DFT results

LDA run on cubic Kr (Fm-3m) (remark: doubtful: it includes the strain energy of another functional's geometry) finished: total energy relative to the hexagonal close-packed (A3) phase = -4.14 meV atom⁻¹